Simulation summary

At the r2SCAN meta-GGA level, Ba3Ga4O9 (space group P-1) shows a calculated smallest direct band-gap energy E_g,dir of 3.68 eV.
At the r2SCAN meta-GGA level, SnSi2O6(1 0 0) surface (space group C2/c) (outermost layer 2 O, subsurface Si, from the bulk band edges) shows a valence band maximum below the vacuum level of 8.74 eV.
According to r2SCAN meta-GGA, chalcopyrite ZnSiN2(1 0 1) surface (outermost layer half a plane of N, subsurface Zn) has an energy of filled surface states above the top of the valence band of 1.53 eV, a depth of empty surface states below the conduction band minimum of 0.90 eV and an azimuthally averaged tensile surface stress of 0.3 N/m.
At the r2SCAN+rVV10 level, v_Te⁰ in ZrTe3 (space group P2_1/m) (2e (0.07, 0.25, 0.83), Te-rich environment) shows a formation enthalpy of 0.61 eV.
At the r2SCAN meta-GGA level, Hf5Al3N(0001) surface (space group P6_3/mcm) (outermost layer half a plane of Hf2N, subsurface Hf3Al3) shows a surface formation energy of 2.12 J m⁻².
According to r2SCAN+rVV10, a chemically disordered alloy of BaAgP0.233Sb0.767 (space group P6_3/mmc) has an average Ag–P bond length of 2.60 Å and an average Ag–Sb bond length of 2.80 Å.
At the r2SCAN meta-GGA level, Ni3C(01-12) surface (space group R-3c) (outermost layer half a plane of Ni, subsurface Ni and C) shows a work function φ of 4.64 eV.
According to r2SCAN with HSE06 band edges, Sb_Y in YMo2SbO9 (space group C2/c) (4e position (0, 0.67, 0.25), grown under conditions most conducive to this defect) (remark: further charges may be stable) has a formation energy (charge 0, Fermi level at VBM) of 0.74 eV.
At the r2SCAN meta-GGA level, Rb2U2O7(0 0 1) surface (space group P2_1/c) (outermost layer half a plane of O, subsurface O and O, from the bulk band edges) shows an EA of 3.06 eV.
According to r2SCAN meta-GGA, CaPd2Si2(1 0 1) surface (space group I4/mmm) (outermost layer half a plane of Ca, subsurface Pd) has an outward displacement of the outermost Ca atoms relative to the slab centre of -0.20 Å.
According to HSE06 hybrid DFT, the (001) surface of Rb2CrF5 (space group Pnma) (ending in Rb over F, from the bulk band edges) has an EA of 0.32 eV.
At the r2SCAN+U level, cubic K2MnF6(1 1 1) surface (outermost layer K, subsurface 3 F) shows a surface formation energy of 0.14 J m⁻².
At the r2SCAN+rVV10 level, the (010) surface of BaPd2Se4 (space group P21/m) (ending in half a plane of PdSe2 over BaPdSe2, from the bulk band edges) shows an EA of 4.75 eV.
According to HSE06 hybrid DFT, the Al_Si–v_C complex in 4H-SiC (space group P6_3mc) has a complex binding energy for E_F at the VBM (energy cost of separating the pair) of 1.47 eV, a complex binding energy for E_F at midgap (energy cost of separating the pair) of 1.63 eV, a complex binding energy for E_F at the CBM (energy cost of separating the pair) of -0.10 eV and a complex binding energy for neutral pair from neutral constituents (energy cost of separating the pair) of 2.89 eV.
At the r2SCAN+U level, SrNi2(PO4)2(0 0 1) surface (space group P-1) (outermost layer Sr, subsurface 2 O) shows a surface formation energy of 0.82 J m⁻².
At the r2SCAN meta-GGA level, a small electron polaron in Y2S3 (space group Pnma) (remark: no self-trapped carrier was found) shows a trapping energy of 0.00 eV.